Computed values

[DFT (LDA)] O-deficient, Al-doped monoclinic HfO2 (P21/c), 6.25% of cation sites holding Al and 1.56% of O sites empty for charge neutrality, clamped to the polar phase's (001) plane at +1% biaxial strain, in its own lowest orientation, one quasi-random Hf30Al2O63 cell (remark: not checked against measurements): total energy relative to the ferroelectric orthorhombic (Pca2_1) film = -43.6 meV per formula unit